Simulation summary

Calculations on GaAl₂InSb₄ (space group I4̄) with r²SCAN yield a formation energy of -0.2 eV per atom. With r²SCAN, we obtain for GaCuCl₄ (space group I4̄) (remark: doubtful: it relaxed to a cell whose proportions differ from the given one's by over 8%) a formation energy of -1.1 eV per atom. Calculations on Al₇ZnSr₂ (space group P4̄m2) with HSE06 (remark: doubtful: it includes the strain energy of another functional's geometry) yield a formation energy of -0.3 eV per atom. With vdW-DF3-opt1, we obtain for HfTaSi (space group Fmmm) a formation energy of -0.6 eV per atom. With rev-vdW-DF2, we obtain for AlCu₂Ir (space group P2/m) (remark: doubtful: it includes the strain energy of another functional's geometry) a formation energy of -0.3 eV per atom. With r2SCAN+SOC, we obtain for SnIn₂Hf (space group I4̄m2) a formation energy of -0.1 eV per atom. With WC, we obtain for AuCaSi₃ (space group I4mm) a formation energy of -0.4 eV per atom. With PBEsol, we obtain for Pt₂MoW (space group Cmmm) a formation energy of -0.3 eV per atom.